Calculated properties

formula & system & method & remark & result \\
\hline
gaseous TaClBr3⁺ & singlet, cation of: tribromochlorotantalum & ωB97X-D3(BJ) & - & Hirshfeld charge of the tantalum atom 0.63 e; Hirshfeld charge of the chlorine atom 0.05 e; net charge on each Br atom from Hirshfeld population analysis 0.11 e \\
gaseous TaCl4(NEtMe) & name: tetrachloro(ethylmethylamido)tantalum & ωB97X-D3(BJ) & - & Hirshfeld charge of the tantalum atom 0.63 e; minimum Hirshfeld charge on a single Cl atom -0.19 e; highest q_Hirshfeld among the Cl atoms -0.17 e; Hirshfeld partial charge on the ethylmethylamino group 0.09 e \\
gaseous TaCl4I & name: tetrachloroiodotantalum & ωB97X-D3(BJ) & - & Hirshfeld charge of the tantalum atom 0.54 e; minimum Hirshfeld charge on a single Cl atom -0.15 e; highest q_Hirshfeld among the Cl atoms -0.10 e; Hirshfeld charge of the iodine atom -0.04 e \\
gaseous Ta(O)Me3⁺ & doublet, cation of: trimethyloxotantalum & ωB97X-D3(BJ) & - & Hirshfeld charge of the tantalum atom 0.90 e; Hirshfeld charge of the oxygen atom -0.30 e; lowest Hirshfeld charge on a single methyl ligand 0.02 e; q_max (Hirshfeld, single CH3 ligand) 0.36 e; spin population (Hirshfeld) of the tantalum atom 0.18; spin population (Hirshfeld) of the oxygen atom 0.03 \\
gaseous TaF5(SMe2)⁺ & doublet, in loosely held pieces, cation of: (dimethyl sulfide)pentafluorotantalum & ωB97X-D3(BJ) & - & Hirshfeld charge of the tantalum atom 1.07 e; minimum Hirshfeld charge on a single F atom -0.25 e; highest q_Hirshfeld among the F atoms -0.17 e; spin population (Hirshfeld) of the tantalum atom 0.00; minimum Hirshfeld spin population on any F atom 0.00; highest Hirshfeld-partitioned spin population at a single F center 0.03 \\
gaseous TaF4Cl⁺ & doublet, cation of: chlorotetrafluorotantalum & ωB97X-D3(BJ) & - & Hirshfeld charge of the tantalum atom 1.17 e; minimum Hirshfeld charge on a single F atom -0.13 e; highest q_Hirshfeld among the F atoms -0.11 e; Hirshfeld charge of the chlorine atom 0.32 e; spin population (Hirshfeld) of the tantalum atom 0.01; minimum Hirshfeld spin population on any F atom 0.00 \\
gaseous TaCpCl4⁺ & doublet, cation of: tetrachloro(cyclopentadienyl)tantalum & ωB97X-D3(BJ) & - & Hirshfeld charge of the tantalum atom 0.58 e; Cp ligand charge (Hirshfeld) 0.42 e; minimum Hirshfeld charge on a single Cl atom -0.06 e; highest q_Hirshfeld among the Cl atoms 0.06 e; spin population (Hirshfeld) of the tantalum atom 0.00; Hirshfeld spin population ρs(Cp) 0.01 \\
gaseous TaFCl3⁻ & singlet, anion of: trichlorofluorotantalum & ωB97X-D3(BJ) & - & Hirshfeld charge of the tantalum atom 0.19 e; Hirshfeld charge of the fluorine atom -0.27 e; net charge on each Cl atom from Hirshfeld population analysis -0.31 e \\
gaseous Ta(OH)3⁻ & doublet, anion of: trihydroxotantalum & ωB97X-D3(BJ) & the ion is at best metastable & Hirshfeld charge of the tantalum atom -0.01 e; lowest Hirshfeld group charge among the hydroxyl ligands -0.35 e; maximum Hirshfeld group charge q(OH) of an individual hydroxo ligand -0.32 e; spin population (Hirshfeld) of the tantalum atom 0.93; min ρ_spin(OH ligand, Hirshfeld) 0.01; maximum Hirshfeld spin population on a single hydroxo ligand 0.06 \\
gaseous Ta(NtBu)(NEtMe)2⁻ & singlet, anion of: (tert-butylimido)bis(ethylmethylamido)tantalum & ωB97X-D3(BJ) & - & Hirshfeld charge of the tantalum atom 0.20 e; Hirshfeld charge on the NtBu ligand -0.53 e; Hirshfeld charge on each ethylmethylamido ligand -0.33 e \\
gaseous TaF⁻ & quartet, anion of: tantalum monofluoride & ωB97X-D3(BJ) & - & Hirshfeld charge of the tantalum atom -0.68 e; Hirshfeld charge of the fluorine atom -0.32 e; spin population (Hirshfeld) of the tantalum atom 2.96; spin population (Hirshfeld) of the fluorine atom 0.04 \\
gaseous TaO2 & name: tantalum dioxide & ωB97X-D3(BJ) & - & Hirshfeld charge of the tantalum atom 0.81 e; net charge on each O atom from Hirshfeld population analysis -0.41 e; spin population (Hirshfeld) of the tantalum atom 1.03; Hirshfeld ρs per O atom -0.01 \\
gaseous TaF4(OtBu)⁺ & doublet, rearranged, cation of: (tert-butoxo)tetrafluorotantalum & ωB97X-D3(BJ) & - & Hirshfeld charge of the tantalum atom 0.99 e; minimum Hirshfeld charge on a single F atom -0.18 e; highest q_Hirshfeld among the F atoms -0.15 e; spin population (Hirshfeld) of the tantalum atom 0.14; Hirshfeld ρs per F atom 0.02 \\
gaseous TaBr⁺ & quartet, cation of: tantalum monobromide & ωB97X-D3(BJ) & - & Hirshfeld charge of the tantalum atom 0.89 e; Hirshfeld charge of the bromine atom 0.11 e; spin population (Hirshfeld) of the tantalum atom 2.98; spin population (Hirshfeld) of the bromine atom 0.03 \\
gaseous TaF5(NH3) & name: amminepentafluorotantalum & ωB97X-D3(BJ) & - & Hirshfeld charge of the tantalum atom 0.87 e; minimum Hirshfeld charge on a single F atom -0.24 e; highest q_Hirshfeld among the F atoms -0.20 e; net Hirshfeld charge on coordinated NH₃ 0.31 e \\
gaseous TaFCl2⁻ & doublet, anion of: dichlorofluorotantalum & ωB97X-D3(BJ) & - & Hirshfeld charge of the tantalum atom -0.06 e; Hirshfeld charge of the fluorine atom -0.27 e; net charge on each Cl atom from Hirshfeld population analysis -0.33 e; spin population (Hirshfeld) of the tantalum atom 0.88; spin population (Hirshfeld) of the fluorine atom 0.00; Hirshfeld ρs per Cl atom 0.06 \\
gaseous TaCl3(NH2)⁺ & singlet, cation of: amidotrichlorotantalum & ωB97X-D3(BJ) & - & Hirshfeld charge of the tantalum atom 0.81 e; minimum Hirshfeld charge on a single Cl atom 0.01 e; highest q_Hirshfeld among the Cl atoms 0.04 e; Hirshfeld charge of the amido ligand 0.10 e \\
gaseous Ta(NH2)4⁺ & singlet, cation of: tetraamidotantalum & ωB97X-D3(BJ) & - & Hirshfeld charge of the tantalum atom 0.94 e; Hirshfeld charge per amido ligand 0.02 e \\
gaseous Ta(NtBu)(NMe2)⁻ & doublet, anion of: (tert-butylimido)(dimethylamido)tantalum & ωB97X-D3(BJ) & - & Hirshfeld charge of the tantalum atom -0.06 e; Hirshfeld charge on the NtBu ligand -0.58 e; Hirshfeld partial charge of the N(CH3)2 ligand -0.36 e; spin population (Hirshfeld) of the tantalum atom 0.99; Hirshfeld spin population on the NtBu ligand -0.01; Hirshfeld spin population of the NMe2 group 0.02 \\
gaseous TaF2Cl2 & name: dichlorodifluorotantalum & ωB97X-D3(BJ) & - & Hirshfeld charge of the tantalum atom 0.72 e; net charge on each F atom from Hirshfeld population analysis -0.21 e; net charge on each Cl atom from Hirshfeld population analysis -0.15 e; spin population (Hirshfeld) of the tantalum atom 0.82; Hirshfeld ρs per F atom 0.03; Hirshfeld ρs per Cl atom 0.06 \\
gaseous TaHF⁻ & triplet, anion of: fluorohydridotantalum & ωB97X-D3(BJ) & - & Hirshfeld charge of the tantalum atom -0.42 e; Hirshfeld charge of the hydrogen atom -0.26 e; Hirshfeld charge of the fluorine atom -0.32 e; spin population (Hirshfeld) of the tantalum atom 1.99; spin population (Hirshfeld) of the hydrogen atom 0.01; spin population (Hirshfeld) of the fluorine atom 0.01 \\
gaseous Ta(O)H & name: hydridooxotantalum & ωB97X-D3(BJ) & a ground state's spin is unsure & Hirshfeld charge of the tantalum atom 0.54 e; Hirshfeld charge of the oxygen atom -0.39 e; Hirshfeld charge of the hydrogen atom -0.15 e; spin population (Hirshfeld) of the tantalum atom 1.98; spin population (Hirshfeld) of the oxygen atom -0.02; spin population (Hirshfeld) of the hydrogen atom 0.04 \\
gaseous Ta(NtBu)Br3⁺ & doublet, cation of: tribromo(tert-butylimido)tantalum & ωB97X-D3(BJ) & - & Hirshfeld charge of the tantalum atom 0.63 e; Hirshfeld charge on the NtBu ligand 0.26 e; minimum Hirshfeld charge on a single Br atom 0.02 e; highest q_Hirshfeld among the Br atoms 0.07 e; spin population (Hirshfeld) of the tantalum atom 0.09; Hirshfeld spin population on the NtBu ligand 0.80 \\
gaseous Ta(SiH3)Cl4 & name: tetrachloro(silyl)tantalum & ωB97X-D3(BJ) & - & Hirshfeld charge of the tantalum atom 0.51 e; total charge of the silyl moiety in the Hirshfeld scheme -0.06 e; minimum Hirshfeld charge on a single Cl atom -0.12 e; highest q_Hirshfeld among the Cl atoms -0.10 e \\
gaseous TaCl3Br⁺ & singlet, cation of: bromotrichlorotantalum & ωB97X-D3(BJ) & - & Hirshfeld charge of the tantalum atom 0.71 e; net charge on each Cl atom from Hirshfeld population analysis 0.06 e; Hirshfeld charge of the bromine atom 0.12 e \\
gaseous Ta(NEt)I3 & name: (ethylimido)triiodotantalum & ωB97X-D3(BJ) & - & Hirshfeld charge of the tantalum atom 0.44 e; Hirshfeld charge on the ethylimido ligand -0.16 e; net charge on each I atom from Hirshfeld population analysis -0.10 e \\
gaseous Ta(O)Me⁻ & doublet, anion of: methyloxotantalum & ωB97X-D3(BJ) & - & Hirshfeld charge of the tantalum atom -0.15 e; Hirshfeld charge of the oxygen atom -0.51 e; charge on the methyl ligand from Hirshfeld population analysis -0.35 e; spin population (Hirshfeld) of the tantalum atom 0.99; spin population (Hirshfeld) of the oxygen atom -0.01; sum of Hirshfeld atomic spin populations over the methyl ligand 0.02 \\
gaseous TaF5(PMe3)⁻ & doublet, anion of: pentafluoro(trimethylphosphine)tantalum & ωB97X-D3(BJ) & - & Hirshfeld charge of the tantalum atom 0.50 e; minimum Hirshfeld charge on a single F atom -0.36 e; highest q_Hirshfeld among the F atoms -0.28 e; Hirshfeld charge on the trimethylphosphine ligand 0.12 e; spin population (Hirshfeld) of the tantalum atom 0.69; minimum Hirshfeld spin population on any F atom 0.01 \\